Simulation summary

At the DFT-HSE06 level, the (010) face of Ag2AsSe3 (Imm2) (thickness t = 6.0 Å) (remark: doubtful) shows a work function φ of 5.48 eV.